Simulation summary

- 4H-carborundum, vacancy–H complex (V_Si–H_i), 4H polytype, charge -1, spin 1, on the hexagonal site of Si, about C3v symmetry, nucleus: C with 4 Si at 1.88 to 1.90 Å, 2.97 Å from the atom with the most spin, mean of 6 alike: HSE06 isotropic ¹³C hyperfine coupling a 6.24 MHz, axial ¹³C hyperfine coupling b (A∥ = a + 2b) 2.06 MHz, net spin on the atom (in its Voronoi cell) 0.036 electrons, net s spin on the atom (in its PAW sphere) 0.002 electrons, net p spin on the atom (in its PAW sphere) 0.021 electrons